First-principles data

According to r2SCAN on HSE06 geometries, Hf substituting for Zr paired with Si substituting for Zr in baddeleyite (zirconia) (charge -1, spin 1/2, about C1 symmetry, nucleus: Zr with 7 O at 2.03 to 2.31 Å, 2.93 Å from the atom with the most spin) (remark: the isotropic part is numerically unsure by about 3 MHz; the isotropic part lacks core polarization; in a test radical the isotropic part was over 25% off the all-electron value) has a ⁹¹Zr Fermi contact term A$_{iso}$ of -4.95 MHz.
At the HSE06 level, Pt substituting for Hf in HfZrO$_{4}$ (HZO) [Pc, monoclinic] (polar orthorhombic phase, Hf and Zr in alternate (001) planes, charge -3, spin 1/2, about C1 symmetry, nucleus: Zr with 7 O at 2.07 to 2.32 Å, 3.9 Å from the atom with the most spin) (remark: hardly checked against measurements for such a metal; this charge is never the stable one; the isotropic part is numerically unsure by about 3 MHz; the isotropic part lacks core polarization) shows a ⁹¹Zr Fermi contact term A$_{iso}$ of -6.30 MHz.